Ru2MnAl (Fm-3m), (111) surface by r2SCAN → specific surface energy 3.05 J m-2